Simulation summary

r2SCAN with semicore states run on non-crystalline InGaZnO4 formed by cooling at 3 kelvin per picosecond, O atom (bonded to 3 In and 1 Zn at 1.89 to 2.29 Å), defect-free, quenched sample 7 (remark: such values missed their lab check; a learned potential made the glass) finished: oxygen-17 quadrupolar coupling C_Q = 1.20 MHz